DFT results

- Ba2PdF6 (barium palladium fluoride) (space group Cmce, no. 64): r²SCAN gap slope with pressure 13.1 meV/GPa, calculated gap slope with log volume -0.79 eV, calculated least direct gap slope with log volume -0.62 eV, hydrostatic bulk modulus 60.2 GPa